Computed values

r2SCAN+rVV10 run on O(2×1)/Mo(110) with threefold-hollow adsorption at θ_O = 0.5, Co atom (in C12H10Co2O6; bonded to 4 C and Co, and to 2 Mo of the surface) of reacted dicobalt hexacarbonyl tert-butylacetylene (rearranged), at a coverage of 0.55/nm² (remark: other products may be lower) finished: shortest bond length Co-C = 1.74 Å, longest bond length Co-C = 1.98 Å, bond length Co-Co = 2.55 Å, shortest bond length Co-Mo (to the surface) = 2.88 Å, longest bond length Co-Mo (to the surface) = 2.98 Å, height above the adsorbate-free surface's top heavy atom = 1.5 Å